First-principles data

r²SCAN+rVV10 with HSE06 band edges gives Te on Bi's site in CaAgBi [P63mc] (in the growth that favours it most) a formation energy in the +1 charge state with the Fermi level at the valence band maximum of 1.60 eV and a formation energy in the 0 charge state with the Fermi level at the valence band maximum of 1.72 eV.
r²SCAN+rVV10 with HSE06 band edges gives interstitial tellurium in Cd3ZnTe4 [I-42m, tetragonal] (in the growth that favours it most) a formation energy for EF in the middle of the band gap of 1.78 eV.
r2SCAN predicts that distorted perovskite strontium hafnium sulfide has an energy above hull (E_hull) of 7 meV/atom, an atomization energy per atom of 5.49 eV per atom, a mass density of 5.17 g cm⁻³ and an energy of formation including the spin-orbit interaction of -2.089 eV per atom.
HSE06 predicts that a vacancy on the oxygen sublattice in C4H4BrN2NaO3 [C2/c, monoclinic] (site 8f at 0.15 0.12 0.37) has a (0/1+) donor level above the valence band of 0.22 eV, a (0/1+) donor level below the conduction band of 4.25 eV, a (1-/0) acceptor level above the valence band of 4.17 eV and a (1-/0) acceptor level below the conduction band of 0.30 eV.
r²SCAN with HSE06 band edges gives a vacancy on the tungsten sublattice in Ag6W3O8(TeO3)4 [C2/c, monoclinic] (site 8f at 0.16 0.31 0.34) a number of unpaired electrons in the -2 charge state of 2 and a number of unpaired electrons in the -6 charge state of 0.00.
r2SCAN gives the (0 0 1) facet of La2MoN4 [P2_1/c, monoclinic] (outermost layer LaN, subsurface N) a change in distance of the outermost La atoms from the slab midplane on relaxation of -0.18 angstrom and a change in distance of the outermost N atoms from the slab midplane on relaxation of -0.53 angstrom.
r²SCAN with HSE06 band edges gives Na on Ca's site in cotunnite-type CaH2 [Pnma] (in the growth that favours it most) a formation energy in the +1 charge state with the Fermi level at the valence band maximum of 0.85 eV and a formation energy in the -1 charge state with the Fermi level at the valence band maximum of 3.64 eV.
r²SCAN+U predicts that the (10-1) surface of MnF3 [C2/c] (ending in F over MnF) has a local moment on the manganese atoms nearest the surface of 3.15 μ_B.
RPA+ on HSE06's orbitals predicts that diffusion of interstitial copper in α-quartz germanium dioxide (+1 charge state) (remark: this method missed its lab check) has a migration barrier along [0 0 1] of 0.17 eV.
r²SCAN+rVV10 with HSE06 band edges predicts that a vacancy on the selenium sublattice in YBiSe3 [P2_1/m, monoclinic] (site 2e at 0.75 0.25 -0.02) (remark: further charges may be stable) has a zero-phonon transition energy for electron capture by the q = +2 defect of 1.11 eV, a relaxation energy E_rel (electron capture, initial charge +2) of 0.43 eV, an average phonon energy ⟨ħω⟩ for electron trapping at a defect of charge +2 of 16 meV, a lower bound to the Huang-Rhys S factor for electron capture at a centre in charge state +2 of 27.2, a classical electron capture barrier ΔEb (initial charge +2) of 0.27 eV and an emission peak energy for radiative electron capture in charge state +2 of 0.68 eV.
r²SCAN+U predicts that the (011) surface of CoMnV4O12 [P1] (ending in 4 O over 2 V and 2 O, from the bulk band edges) has an electron affinity of 6.07 eV.
r2SCAN predicts that a neutral vacancy on the copper sublattice in Cu2BeSiS4 [I-42m, tetragonal] (Cu-rich) has a formation energy before relaxation of 0.61 eV.
DD-RSH-CAM gives a vacancy on the oxygen sublattice in CuInW2O8 [C2/c, monoclinic] (site 8f at 0.13 0.32 0.1) (remark: further charges may be stable) a (1+/2+) double donor level above the valence band of 0.70 eV, a (1+/2+) double donor level below the conduction band of 1.82 eV, a (0/1+) donor level above the valence band of 1.54 eV and a (0/1+) donor level below the conduction band of 0.97 eV.
r2SCAN predicts that the (211) surface of Ag3Sn2Ge3P6 [I-43m] (ending in Ag over 2 Sn, P, 2 P and Ge2P4, from the bulk band edges) has a VBM depth below vacuum of 5.15 eV.
r2SCAN gives the (112) surface of NaAgF4 [I4/mcm] (ending in F over 2 F, from the bulk band edges) an electron affinity of 7.32 eV.
r²SCAN with HSE06 band edges predicts that RbOH·H2O [Cmc2_1, orthorhombic] (remark: only lower bounds) has a p-type pinning energy E_pin(p) − E_VBM of 1.90 eV and an n-type doping limit (E_CBM − EF) of 2.06 eV.
r²SCAN with HSE06 band edges predicts that a lithium substitutional on beryllium in ZnBe3Te4 [P-43m, cubic] (in the growth that favours it most) has a formation energy in the 0 charge state with the Fermi level at the valence band maximum of 1.01 eV and a formation energy in the -1 charge state with the Fermi level at the valence band maximum of 1.13 eV.
r²SCAN with HSE06 band edges gives F vacancy in K5Y2Si4O13F [P21/m] (in the growth that favours it most) (remark: further charges may be stable) a formation energy in the +1 charge state with the Fermi level at the valence band maximum of -2.44 eV, a formation energy in the 0 charge state with the Fermi level at the valence band maximum of 1.72 eV and a formation energy in the -1 charge state with the Fermi level at the valence band maximum of 7.37 eV.
r2SCAN predicts that a randomly mixed alloy of GdAl0.625Ga0.375O3 [Pnma, orthorhombic] has a mixing energy per atom (ΔE_mix) of 6.3 meV/atom, an Ω (regular solution model) of 0.134 eV per shared site, a net spin magnetic moment per atom of 0.00 Bohr magnetons per atom, a mass density of 7.71 g cm⁻³ and a relative volume deviation from Vegard's law of 0.2 %.
r²SCAN+rVV10 with HSE06 band edges gives F on Te's site in AgHg2AlTe4 [I-42m] (in the growth that favours it most) a formation energy for EF in the middle of the band gap of 1.60 eV.
r2SCAN predicts that Ca on Ga's site next to Zn on Ga's site in beta-Ga2O3 [C2/m] has a binding energy Eb (> 0 is attractive) for (Ca(Ga)–Zn(Ga))⁰ formed from Ca(Ga)⁰ + Zn(Ga)⁰ of 0.21 eV, a binding energy Eb (> 0 is attractive) for (Ca(Ga)–Zn(Ga))¹⁻ formed from Ca(Ga)¹⁻ + Zn(Ga)⁰ of 0.09 eV and a binding energy Eb (> 0 is attractive) for (Ca(Ga)–Zn(Ga))²⁻ formed from Ca(Ga)¹⁻ + Zn(Ga)¹⁻ of -0.38 eV.
r²SCAN+U+rVV10 gives the (001) surface of C4H6MnO6 [P212121] (ending in H (out of H3O2) over H2O2 (out of H3O2) and MnO) a change in distance of the outermost H atoms from the slab midplane on relaxation of -0.17 angstrom.
r²SCAN with HSE06 band edges predicts that interstitial yttrium in KLYF [P2_1/c, monoclinic] (remark: further charges may be stable) has a number of unpaired electrons in the +3 charge state of 0.00, a number of unpaired electrons in the +2 charge state of 1, a number of unpaired electrons in the +1 charge state of 0.00, a number of unpaired electrons in the 0 charge state of 1 and a number of unpaired electrons in the -3 charge state of 0.00.
r2SCAN gives the (001) surface of Ho2Zn(SO4)2(TeO3)2 [P-1] (ending in half a plane of Zn over O) (remark: 4f levels left out) a calculated forbidden gap width at the crystal surface of 3.82 eV.